formula	symmetry	theory	bulk elastic modulus [GPa]
CsCl-type LiAg	Pm-3m, No. 221	DFT-PBE	42